DFT results

* PdSi$_6$ (space group P$\bar{3}$m1): r2SCAN meta-GGA E$_{form}$ -0.1 eV per atom
* LiMn$_2$Pd$_3$ (space group P4/nmm): r2SCAN meta-GGA E$_{form}$ -0.5 eV per atom
* GeSi$_2$N$_4$ (space group P2$_1$/m): r2SCAN meta-GGA E$_{form}$ -0.9 eV per atom
* MoF3 (space group Pm-3m): r²SCAN+U E$_{form}$ -2.8 eV per atom